HfZrO4 (Pc), La on Zr's site, net spin 1 μB at charge 0 and 0 μB at charge -1
functional: DD-r2SCAN
remark: the same atoms are lower as another defect; such barriers missed their lab check, and real ones can be far lower
classical activation energy for electron capture at charge 0, from the CC diagram: 1.59 eV

BH on Ir(100), 1.19 nm² cell
functional: optB88-vdW//rev-vdW-DF2
adlayer formation energy per adsorbate at 0.8/nm², with gaseous BH<sub>3</sub> and H<sub>2</sub> as reference states: -2.47 eV
adlayer formation energy per adsorbate at 2.5/nm², with gaseous BH<sub>3</sub> and H<sub>2</sub> as reference states: -2.49 eV
adlayer formation energy per adsorbate at 5.0/nm², with gaseous BH<sub>3</sub> and H<sub>2</sub> as reference states: -2.49 eV
adlayer formation energy per adsorbate at 7.6/nm², with gaseous BH<sub>3</sub> and H<sub>2</sub> as reference states: -2.42 eV
adlayer formation energy per adsorbate at 10.1/nm², with gaseous BH<sub>3</sub> and H<sub>2</sub> as reference states: -2.27 eV
adlayer formation energy per adsorbate at 13.4/nm², with gaseous BH<sub>3</sub> and H<sub>2</sub> as reference states: -2.13 eV

clean monoclinic HfO<sub>2</sub>(001) slab, C atom (bonded to 3 C, and to Hf of the surface) of intact adsorbed Ru(EtCp)2, coverage 0.95 per nm²
functional: r2SCAN on r2SCAN+rVV10 geometries
remark: the surface is metastable, as it has a lower form; partly dissociated, with a bond stretched by over 18%; a bond of the surface opens; less sure, as electrons probably drifted into a level that the hole pulls down
QTAIM charge of C in the presence of the core hole, including the hole's charge: -1.23 e
ΔN<sub>Bader</sub> of the adsorbate (core-hole state minus ground state, overestimates charge transfer): 0.23

alpha-Al2O3 (R-3c), Cd on Al's site, charge +1, spin 1, about C3 symmetry, nucleus: O with 4 Al at 1.85 to 2.00 Å, 3.81 Å from the atom with the most spin, mean of 3 alike
functional: hybrid DFT (HSE06)
¹⁷O Fermi contact term: -3.14 MHz
¹⁷O dipolar hyperfine coupling T (A∥ = a<sub>iso</sub> + 2T): -2.80 MHz
¹⁷O quadrupole coupling constant: 2.19 MHz
quadrupole asymmetry parameter: 0.62
N↑ − N↓ in the atom's Voronoi cell: 0.031 electrons
N<sub>s</sub>↑ − N<sub>s</sub>↓ in the atom's PAW sphere: 0.001 electrons

α-cristobalite SiO2(101) with 4.9 single silanols per nm², band of the scissor of CH2 bonded to C and O (one mode per cell) at the reacting site after the step O-H* + SiMe3(OEt) → O-SiMe2(OEt)* + CH4, 1.6 nm² cell
functional: DFT (PBEsol)
remark: not checked against measurements; the product may have lower forms
I<sub>IR</sub> per cell (E ⊥ surface): 1.4 km/mol

CoSi (P213), interstitial H, most stable site, H next to 3 Co and 3 Si, H taken from H2 gas
functional: DFT (r2SCAN)
remark: not checked against measurements
E<sub>sol</sub> (no ZPE): 0.88 eV
ZPE-corrected solution energy: 0.96 eV

ZnF<sub>2</sub>(110), reaction Zn* + 2 F* + 2 CH3COOH(g) → Zn vacancy + Zn(CH3COO)2(g) + 2 HF(g) at a top Zn atom (originally bonded to 5 F), 1.65 nm² cell
functional: r2SCAN+rVV10
remark: this method missed its lab check on which materials etch
ΔE<sub>rxn</sub> per atom removed (overall reaction): 3.47 eV

Sb_2 on H-terminated Si(100)-(2×1), one H per dimer atom, lowest heaped or upright form
functional: r2SCAN+rVV10
shortest Sb-Sb internuclear distance in the cluster: 2.48 Å
shortest bond length to surface H: 3.07 Å
net atomic charge summed over the cluster, Bader method: 0.03 e
net Hirshfeld spin moment of the cluster: 0.0 Bohr magnetons
cluster–support adhesion energy, E<sub>adh</sub> (gas-phase cluster fixed in the adsorbed geometry as reference, positive for binding): 0.27 eV

Ge, P–vacancy defect pair (PGe–VGe), in its lowest form at each charge
functional: DD-r2SCAN
lowest principal value of the force dipole tensor at defect charge q = -2, Fermi level at the top of the valence band (positive when it dilates the crystal): -16.4 eV
elastic dipole P<sub>mid</sub> (intermediate eigenvalue, positive for outward expansion of the crystal), charge -2, E<sub>F</sub> = VBM: -7.6 eV
largest elastic dipole eigenvalue at charge -2, Fermi energy at the valence-band maximum (positive if the lattice expands): -3.4 eV

cubic Mo (Im-3m, no. 229), cleavage along a (100) plane doped with Ir at Mo sites, 2.52 Ir per nm² or 1 per 4 primitive cells of the plane, neutral cell, cut between atomic planes 1.58 Å apart
functional: DFT (r2SCAN)
remark: not checked against measurements; r2SCAN probably overstates the clean faces' magnetism
change in rigid work of separation per Ir atom relative to the pure crystal: -1.43 eV
peak tensile stress in unrelaxed cleavage: 39.7 GPa
change in peak cohesive stress (σ<sub>max</sub> − σ<sub>max</sub>,pure)/σ<sub>max</sub>,pure: -7.3 %

amorphous In-Ga-O with In:Ga = 2:1, O atom (bonded to 2 In and 2 Ga; 2.38 Å from the defect) at interstitial H (charge -1; as H on metal; nearest metals Ga at 1.7 Å, In at 2.2 Å, In at 2.8 Å, Ga at 2.9 Å and Ga at 3.1 Å)
functional: DFT (r2SCAN)
remark: such values missed their lab check; a learned potential made the glass; the structure isn't a minimum in HSE06; usually not the lowest form at this charge
¹⁷O C_Q: -2.82 MHz
η (EFG): 0.69

regular Hf-O bond near the o-HfO<sub>2</sub>(100)/a-SiO<sub>2</sub> interface, 0.6 Å into the orthorhombic HfO2 from interface 1, total charge 0, reaction: Hf-O + H2 → Hf-H + H-O
functional: r2SCAN+rVV10
remark: one path at one site in one model; not checked against measurements
forward activation energy: 1.70 eV
reverse energy barrier: 0.80 eV
total-energy change from initial to final state: 0.89 eV

3C-SiC (F-43m, no. 216), Ag incorporated on the Si sublattice (AgSi), net spin 2 μB at charge -1 and 1 μB at charge -2
functional: hybrid DFT (HSE06)
remark: the spin is unsure; such energies were too low in their lab check
vertical defect-to-conduction-band transition energy, initial charge -2: 0.42 eV
vertical optical emission energy, defect to valence band, charge -2 before capture: 1.80 eV

a single Pd adatom on diamond(111), with one H on each top C atom
functional: transition-state theory on r2SCAN+rVV10
remark: this method missed its lab check on barriers; only a scale, as the barrier is under 3 kT
jump rate per path along the easiest diffusion direction at 25 °C: 1.4e+11 s⁻¹
jump rate per path along the easiest diffusion direction at 100 °C: 2e+11 s⁻¹
jump rate per path along the easiest diffusion direction at 250 °C: 3.2e+11 s⁻¹
jump rate per path along the easiest diffusion direction at 400 °C: 4.1e+11 s⁻¹

polar o-Hf<sub>0.5</sub>Zr<sub>0.5</sub>O<sub>2</sub> with 12.5% of the cations replaced by Ti, clamped to the polar phase's (001) plane at +2% biaxial strain, in its own lowest orientation, one quasi-random Hf14Zr14Ti4O64 cell
functional: r2SCAN+rVV10
ECN of Ti: 5.6
mean bond length around Ti: 1.987 Å
ECN of Hf: 6.5
mean bond length around Hf: 2.126 Å
ECN of Zr: 6.5
mean bond length around Zr: 2.141 Å

pristine Rh(111), C atom (in C2H6Si; bonded to 3 H and Si; one of 2 alike) of the adsorbed product of the step SiMe3* → SiMe2* + Me* (earlier: SiMe3(NMe2) dissociates at its bond to NMe2), coverage 1.01 per nm²
functional: RPBE ΔSCF on r2SCAN+rVV10 geometries
remark: not checked against measurements; the product may have lower forms
core-level C 1s binding-energy shift (relative to C bonded to 3 H and Si in gaseous SiMe3(NMe2), after adding the adsorbate-free surface's work function): -1.07 eV

(CH<sub>3</sub>)<sub>3</sub>CNH<sub>2</sub>(a) → CH<sub>3</sub>C(CH<sub>2</sub>)(CH<sub>3</sub>)NH<sub>2</sub>(a) + H(a) on Ru(0001) precovered with 1.3 2,3-dimethylbutadiene/nm², 1.59 nm² cell, dmbd: 2,3-dimethylbutadiene
functional: harmonic transition-state theory on optB88-vdW//rev-vdW-DF2
remark: the same calculation in rev-vdW-DF2 missed its lab check on clean surfaces' barriers; may be too fast, as any rise to the separated fragments isn't counted
lg(k<sub>fwd</sub>/s⁻¹) at 200 °C: 6.1
lg(k<sub>fwd</sub>/s⁻¹) at 300 °C: 7.2
lg(k<sub>fwd</sub>/s⁻¹) at 400 °C: 8.0

product complex of the vapor-phase ligand redistribution RuF₅ + GeH₄ → RuHF₄ + GeH₃F, spin quartet
functional: ωB97X-D3(BJ)
d(Ru–F) for the bond broken by the reaction: 2.29 Å
MBO of the Ru–F bond that breaks in the reaction: 0.17
d(Ge–H) for the bond broken by the reaction: 4.98 Å
MBO of the Ge–H bond that breaks in the reaction: 0.00
d(Ru–H) for the bond formed by the reaction: 1.55 Å
MBO(Ru–H) for the bond formed during the reaction: 0.92

amorphous In-Zn-O with In:Zn = 5:1, Zn atom (bonded to 4 O at 1.91 to 2.15 Å), defect-free, quenched sample 6
functional: r2SCAN with semicore states
remark: such values missed their lab check; a learned potential made the glass
electric quadrupole interaction constant C_Q(⁶⁷Zn): 21.8 MHz

gas-phase ligand exchange Cu(dmap)2 + SiH2I2 → Cu(dmap)I + SiH2IOCH(CH2N(CH3)2)(CH3), dmap: 1-dimethylamino-2-propoxide
functional: r2SCAN-D4//ωB97X-D3(BJ)
remark: not checked against measurements; part of the path wasn't followed, so the barrier may be higher
transition-state enthalpy at 298 K (relative to the separated reactants, doublet path): -51.7 kJ/mol

Hf_Ta in a-Ir<sub>45</sub>Ta<sub>55</sub>, mean over sites
functional: DFT (r2SCAN)
remark: this method missed its lab check; a learned potential made the glass; only 1 site gave a value; sites were chosen for an easy hop of the host's atom
relative activation energy for vacancy hopping vs Ta (barrier difference less binding): -1.38 eV

a-InGaZnO (In:Ga:Zn = 2:1:2), O atom (bonded to 2 In and 1 Ga; 2.90 Å from the defect) at interstitial H (charge -1; as a hydroxyl; nearest metals Zn at 2.4 Å, Zn at 2.5 Å, In at 2.7 Å, In at 2.9 Å and In at 3.0 Å)
functional: DFT (r2SCAN)
remark: not checked against measurements; a learned potential made the glass; it may ionize in a larger cell; metals trap two of the electrons, and in HSE06 such forms are almost never as stable as charge +1; includes a lasting rearrangement of the glass; without the cell's charged background, about 0.2 eV higher per unit of positive charge; with the core hole its sign may differ
initial-state ΔBE(O 1s) vs. the O mean in the defect-free film: -0.18 eV
initial-state O 1s core-level binding energy shift relative to the same atom in the defect-free structure: -0.26 eV

a single Re adatom on Cu(100)
functional: r2SCAN+rVV10
remark: functionals disagree on its spin
nearest Cu neighbor distance at the minimum-energy binding site: 2.48 Å
h<sub>ad</sub> at the global-minimum site (zero at the clean surface's outermost atom): 1.73 Å
Bader charge in the most favourable adsorption site: 0.06 e
adatom local spin magnetic moment, magnitude, by Hirshfeld analysis at the energetically most favourable site: 3.64 Bohr magnetons

monoclinic ZrO<sub>2</sub>, Ge–Si defect pair (GeZr–SiZr), charge -1, spin 1/2, about C1 symmetry, nucleus: Si with 4 O at 1.65 to 1.71 Å, part of the defect, 3.95 Å from the atom with the most spin
functional: hybrid DFT (HSE06)
remark: this charge is never the stable one; the isotropic part lacks core polarization
weakest principal silicon-29 hyperfine coupling: -2.30 MHz
intermediate-magnitude principal value of the ²⁹Si hyperfine tensor: -2.91 MHz
largest-magnitude principal component of A(²⁹Si): -3.03 MHz